Within r2SCAN, tantalum monocarbide (Fm-3m) (remark: not checked against measurements) is found to have a bulk ballistic G/A along [10-1] (T = 300 K) of 1.07 ×10¹⁵ S/m².